Computed values

HSE06+D3 run on MoWS6 [P4cc] finished: calculated density = 4.079 g/cm³, ⟨d_NN⟩ = 2.123 Å, unit-cell parameter a = 5.734 Å, c-axis length = 11.69 Å, mean interatomic distance between tungsten and its 5 nearest neighbouring atoms = 2.281 Å, mean interatomic distance between molybdenum and its 5 nearest neighbouring atoms = 2.284 Å
GGA-PBEsol run on LiAgGa2Te4 [#82] finished: calculated density = 5.378 g/cm³, ⟨d_NN⟩ = 2.653 Å, unit-cell parameter a = 6.283 Å, c-axis length = 11.96 Å, mean interatomic distance between lithium and its 4 nearest neighbouring atoms = 2.710 Å, mean interatomic distance between silver and its 4 nearest neighbouring atoms = 2.744 Å
rVV10 run on Bi3SbS4Te2 [#6] finished: calculated density = 6.397 g/cm³, ⟨d_NN⟩ = 2.826 Å, unit-cell parameter a = 7.288 Å, lattice constant b = 4.208 Å, c-axis length = 9.881 Å, conventional unit cell angle β = 104.1 degrees
HSE run on cadmium orthosilicate [#12] finished: calculated density = 6.913 g/cm³, ⟨d_NN⟩ = 1.893 Å, unit-cell parameter a = 10.46 Å, lattice constant b = 2.950 Å, c-axis length = 5.589 Å, conventional unit cell angle β = 118.0 degrees